Calculations on a (0001)-oriented surface of Ti$_4$Nb$_3$Pt$_2$ intermetallic (P$\bar{3}$m1, #164) (8.4 Å slab) with GGA-PBEsol yield an E$_{vac}$ − E$_F$ of 3.55 eV. Calculations on the tungsten molybdenum nitride W$_5$MoN$_6$ (P3m1, #156) with r²SCAN yield a unit cell dimension a of 2.906 angstrom and a unit cell dimension c of 19.17 angstrom. Calculations on Ti$_2$Pd$_3$ intermetallic (C2/m, #12) with r²SCAN yield a unit cell dimension a of 4.689 angstrom, a lattice parameter b of 14.29 angstrom and a unit cell dimension c of 4.600 angstrom. Calculations on a (110)-oriented surface of yttrium zirconium antimonide Y$_2$ZrSb$_3$ (I4/mmm, #139) (12.0 Å slab) with HSE yield a computed electronic band gap of 0.00 eV. With r²SCAN, we obtain for YLuSi2 (Pm) an incompressibility of 97 GPa. With rev-vdW-DF2, we obtain for Mg$_4$IrPdIn$_2$ intermetallic (P$\bar{6}$m2, #187) a N(E) within ~0.4 eV of E$_F$ of 0.443 states/eV per atom. With PBE0, we obtain for the potassium bismuth oxide KBiO$_2$ (C2/c, #15) a computed widest band gap in the vicinity of the Fermi level of 3.432 eV and a computed HOMO-LUMO energy gap ΔE$_{HL}$ of 3.432 eV. Calculations on SrPdCuGe2(100) surface (I-4m2) (8.6 Å slab) with r2SCAN+SOC yield an E$_{vac}$ − E$_F$ of 3.90 eV. Calculations on the (110) surface of Zr3In2Al (P4/mmm) (6.5 Å film) with HSE yield a computed electronic band gap of 0.00 eV. Calculations on a neutral Cs interstitial in CsMnO6At (P312) (27-atom cell) with HSE yield a computed HOMO-LUMO energy gap ΔE$_{HL}$ of 0.000 eV, a total magnetic moment per cell of 8 Bohr magnetons and a maximum local spin moment of 2.853 Bohr magnetons. With HISS+SOC, we obtain for a (001)-oriented surface of LuNbO$_4$ (lutetium niobate) (C2/m, #12) (13.5 Å slab) an electron affinity of 3.55 eV. With r2SCAN+SOC, we obtain for $\mathrm{V_{Se}}^{0}$ (site 2 of 3) in tantalum palladium selenide Ta$_2$PdSe$_6$ (C2/m, #12) (27-atom supercell) a N(E) within ~0.4 eV of E$_F$ of 0.202 states/eV per atom.